Calculated properties

| Crystal | Symmetry | Functional | Maximum principal-axis Born charge Z* for Nb [e] | Maximum principal refractive index n_max |
|---|---|---|---|---|
| NbO2I | P21/m | derived from perturbation theory for the dielectric response (r2SCAN) | 7.60 | 2.66 |